Simulation summary

Task: estimate the TM result for tetragonal CaSc2In3 (#123) (remark: doubtful: it includes the strain energy of another functional's geometry).
Answer: energy of formation -0.47 eV/atom

Task: estimate the PBEsol result for monoclinic BaSr2Ca3Si2Cl4 (#5) (remark: doubtful: it relaxed to a cell whose proportions differ from the given one's by over 8%).
Answer: energy of formation -1.43 eV/atom

Q: What does BLYP give for hexagonal BaRh6Si4 (#187)?
A: The energy of formation is -0.65 eV/atom.

Q: What does LDA give for cubic YNi4In (#216)?
A: The energy of formation is -0.44 eV/atom.

Task: estimate the LDA result for orthorhombic TiWRu2 (#63) (remark: doubtful: it includes the strain energy of another functional's geometry).
Answer: energy of formation -0.29 eV/atom

Task: estimate the r2SCAN-L result for tetragonal Ba2TiS2Te2 (#139) (remark: doubtful: it includes the strain energy of another functional's geometry).
Answer: energy of formation -1.82 eV/atom

Task: estimate the PET-OMAD-S (machine-learned potential) result for cubic CaZn2In (#225).
Answer: energy of formation -0.26 eV/atom

Task: estimate the r2SCAN+D3(BJ) result for LuTaO4 (P2/c).
Answer: energy of formation -3.56 eV/atom